Calculations on orthorhombic ordered In0.5Ga0.5As in Aem2 with SCAN yield a relative energy vs. Pmn21 ordering of -3.770 meV atom⁻¹.